- oxygen vacancy near the a-ZrO<sub>2</sub>/a-Al<sub>2</sub>O<sub>3</sub> interface, 0.1 Å into the amorphous Al2O3 from interface 1, at a site bonded to 1 Al + 2 Zr: r²SCAN (remark: one site in one model; shallow levels aren't counted; the defect moves or rebonds away from this site; a lower structure may be missing) thermodynamically stable charge state with E<sub>F</sub> at the valence band maximum of amorphous ZrO<sub>2</sub> 2 e, equilibrium defect charge in the n-type limit, E<sub>F</sub> = E<sub>C</sub> of amorphous ZrO<sub>2</sub> 1 e